With transition-state theory on r²SCAN+rVV10, we obtain for the reaction Hf(NMe2)4 → C8H23HfN4* + H* (by C-H scission; Hf(NMe2)4 = tetrakis(dimethylamido)hafnium) at a full inhibitor layer of butanethiol (bound by BuSH → C4H9S* + ½ H2; 6.1 per nm²), less one molecule per cell, on bare W(110) (1.48 nm² cell, gas at 10 Pa) (remark: not checked against measurements; a higher saddle may lie on the way; an unconfirmed saddle; the reference layer relaxed to a lower form; with estimated vibrations) an Arrhenius activation energy referenced to the adsorbed state at 250 °C of 2.68 eV, a log10(A / s⁻¹) for the reaction from the adsorbed state at 250 °C of 8.5, a log k (base 10, k in s⁻¹) for the surface reaction from the adsorbed state at 250 °C of -17.3 and a log10 of the reactive sticking probability at 250 °C of -31.1.

With transition-state theory on rev-vdW-DF2//r²SCAN+rVV10, we obtain for the reaction O-H* + HfCl4 → O-HfCl3* + HCl at a full inhibitor layer of hexafluoroacetylacetone (enol) (bound by Hhfac + OH* → C5HO2F6* + H2O; 2.5 per nm²), less one molecule per cell, on a-HfO2 with a surface OH coverage of 6.7 per nm² (1.19 nm² cell, gas at 10 Pa) (remark: not checked against measurements; one patch of a glass that a learned potential made; the reference layer relaxed to a lower form; with estimated vibrations) an Arrhenius activation energy referenced to the adsorbed state at 250 °C of 0.59 eV, a log k (base 10, k in s⁻¹) for the surface reaction from the adsorbed state at 250 °C of 7.5, a log10(k_rev/s⁻¹) at 250 °C of 10.4, an Arrhenius desorption energy E_des of the gaseous product, T = 250 °C of 0.40 eV, a common logarithm of k_des in s⁻¹ for the volatile product at 250 °C of 10.4 and a log10 of the reactive sticking probability at 250 °C of -0.3.

Calculations on the reaction MoCl5 → MoCl5* (between the inhibitors) at a full inhibitor layer of aniline (bound by aniline → C6H6N* + ½ H2; 3.7 per nm²) on clean (110) facet of Cu (1.08 nm² cell, gas at 10 Pa) with transition-state theory on optB88-vdW//r²SCAN+rVV10 (remark: not checked against measurements; each molecule is taken to wait as the bound ion; from a constrained structure, not a true saddle; the adsorbed precursor is ionized, so this holds only at about one per cell; the top may be a constrained point on the way into the layer; with estimated vibrations) yield an Arrhenius activation energy referenced to the adsorbed state at 400 °C of 0.44 eV, a log k (base 10, k in s⁻¹) for the surface reaction from the adsorbed state at 400 °C of 8.9 and a log₁₀ of the forward reaction rate per surface site (s⁻¹) at 400 °C, back reaction ignored of 4.1.

Calculations on the reaction Ru(tmm)(CO)3 → Ru(tmm)(CO)2* + CO* (Ru(tmm)(CO)3 = tricarbonyl(trimethylenemethane)ruthenium) at a full inhibitor layer of p-toluidine (bound by toluidine → C7H8N* + ½ H2; 1.9 per nm²), less one molecule per cell, on clean (0001) facet of Ru (1.57 nm² cell, gas at 10 Pa) with transition-state theory on r²SCAN+rVV10 (remark: not checked against measurements; an unconfirmed saddle; with estimated vibrations) yield an Arrhenius activation energy referenced to the adsorbed state at 250 °C of 0.63 eV, a log10(A / s⁻¹) for the reaction from the adsorbed state at 250 °C of 13.1, a log k (base 10, k in s⁻¹) for the surface reaction from the adsorbed state at 250 °C of 7.0, a log10(k_rev/s⁻¹) at 250 °C of 6.7 and a log₁₀ of the forward reaction rate per surface site (s⁻¹) at 250 °C, back reaction ignored of 4.2.

With transition-state theory on optB88-vdW//r²SCAN+rVV10, we obtain for the reaction Mo(CO)6 → Mo(CO)5* + CO* at a full inhibitor layer of pivalic acid (bound by tBuCOOH → C5H9O2* + ½ H2; 3.9 per nm²), less one molecule per cell, on bare TiN(100) (1.78 nm² cell, gas at 10 Pa) (remark: not checked against measurements; its electronic state is in doubt; with estimated vibrations) an Arrhenius activation energy referenced to the adsorbed state at 250 °C of 2.80 eV, a log k (base 10, k in s⁻¹) for the surface reaction from the adsorbed state at 250 °C of -16.3 and a log10(k_rev/s⁻¹) at 250 °C of -7.4.

With transition-state theory on r²SCAN+rVV10, we obtain for the reaction C3H9Si* + HNMe2 → C5H15NSi + H* (HNMe2 = dimethylamine) at a full inhibitor layer of (dimethylamino)trimethylsilane (bound by SiMe3(NMe2) + H* → SiC3H9* + C2H7N; 0.7 per nm²) on SiOCH, modeled as methylated amorphous SiO2 with 2.8 Si-CH3 and 1.4 OH per nm² (1.45 nm² cell, gas at 10 Pa) (remark: this method missed its lab check on layers' densities and losses; a higher saddle may lie on the way; one patch of a glass that a learned potential made; the slab may have a lower form) an Arrhenius activation energy referenced to the adsorbed state at 250 °C of 1.07 eV, a log10(A / s⁻¹) for the reaction from the adsorbed state at 250 °C of 10.3, a log k (base 10, k in s⁻¹) for the surface reaction from the adsorbed state at 250 °C of 0.0, a log10(k_rev/s⁻¹) at 250 °C of 6.8 and a log10 of the reactive sticking probability at 250 °C of -13.2.